First-principles data

formula & space group & functional & remark & result \\
\hline
CrNi2Rh & P4/mmm & r2SCAN & doubtful & calculated band gap Eg 0.00 eV \\
MgPb2Sn2Se5 & Imm2 & HSE06 & - & enthalpy of formation -0.64 eV atom⁻¹ \\